First-principles data

* PdAg3 (Pmmn), (100) surface, 11.6 Å film: r²SCAN+SOC E_vac − EF 4.55 eV